Simulation summary

Crystal  System  Theory  Remark  Result
interstitially incorporated Zn in amorphous MgSiO3  q = 0, ensemble mean over amorphous models, lowest-energy site in each  HSE06 on r²SCAN geometries  not checked against measurements; a learned potential made the glass  solution energy relative to a free zinc atom 0.15 eV
amorphous In-Ga oxide (In:Ga = 1:5)  O atom (bonded to 1 In and 2 Ga; 3.54 Å from the defect) at an O vacancy holding one H (charge -1; as H on metal; the missing O was bonded to 1 In and 2 Ga; nearest metals Ga at 1.4 Å, Ga at 1.6 Å, In at 2.4 Å, Ga at 2.9 Å and Ga at 3.4 Å)  r²SCAN  not checked against measurements; a learned potential made the glass; metals trap two of the electrons, and in HSE06 such forms are almost never as stable as charge +1; without the cell's charged background, about 0.2 eV higher per unit of positive charge; with the core hole its sign may differ  initial-state contribution to the O 1s binding energy shift from the average over O atoms in the defect-free film 0.04 eV; initial-state O 1s core-level shift (CLS) from the same atom's binding energy in the pristine structure 0.32 eV